Calculated properties

TiVW2 intermetallic (space group P4/mmm, No. 123) was studied in r2SCAN, where its resistivity ρ at 300 K equals 18.8 μΩ·cm. Within r2SCAN, CuPd2Al4 intermetallic (space group Cmmm, No. 65) is found to have a resistivity ρ at 300 K of 10.3 μΩ·cm. Within PBEsol, AgTaCu2 (space group P-6m2) is found to have a resistivity ρ at 300 K of 24.7 μΩ·cm. Zr4CN3 (space group Cmmm, No. 65) was studied in r2SCAN, where its resistivity ρ at 300 K equals 15.1 μΩ·cm. W2TiC3 (tungsten titanium carbide) (space group Cm, No. 8) was studied in PBEsol, where its resistivity ρ at 300 K equals 61.4 μΩ·cm. ScAlGa intermetallic (space group Cmcm, No. 63) was studied in PBEsol, where its resistivity ρ at 300 K equals 25.0 μΩ·cm. Within r2SCAN, TaNb3 intermetallic (space group Cmcm, No. 63) (in the TaW3 lattice) is found to have a resistivity ρ at 300 K of 16.6 μΩ·cm.